We ran optPBE-vdW on Ir5InAl4(101) surface (P4/mmm) (8.8 Å film) and found that its calculated energy band gap is 0.00 eV. When InAl4Sb5(100) surface (I-4m2) (4.4 Å film) is calculated with HSE06, the calculated min. direct gap is 1.821 eV. We ran PBEsol on Mg2Ni3As (P6_3/mmc) and found that its V/N is 13.3 A^3/atom. We ran LDA on the (110) surface of Au3Ag2 (P4/m) (4.5 Å film) and found that its workfunction is 4.83 eV. We ran HSE06 on Zn5S3Se2(100) surface (Imm2) (7.7 Å film) and found that its calculated energy band gap is 3.37 eV. We ran r2SCAN on a chlorine-for-boron substitution in TaAlB (C2/c) (1 in 10) and found that its unit cell dimension a is 3.265 Å, its b lattice parameter is 14.53 Å, its cell length c is 3.223 Å, its mean dopant–neighbour distance over the 2 closest atoms is 2.308 Å and its change in average atomic volume is 2.408 %. We ran PBEsol on DyCuSb2 (P4/nmm) and found that its electronic DOS in a window of about ±0.2 eV centered on the Fermi energy is 1.571 states/eV per atom, its electron spin polarization in an energy window around EF is -81.50 % and its largest local magnetic moment (spin contribution) is 4.667 μB. We ran HSE12s on Sc3As2S (C2/m) and found that its V/N is 19.5 A^3/atom. We ran HSE06 on MgZn2O3(11-20) surface (P-3m1) (6.0 Å film) and found that its surface energy is 1.75 J m⁻². When HfZr3Ti4N4 (Pm) is calculated with r2SCAN+SOC, the electronic DOS in a window of about ±0.4 eV centered on the Fermi energy is 0.478 states/eV per atom. When LuPO4(001) surface (I4_1/a) (13.7 Å film) is calculated with HISS, the electron affinity χ is 1.53 eV. When RbNaCdO2 (C2/c) is calculated with HSE06, the E_f is -1.14 eV/atom.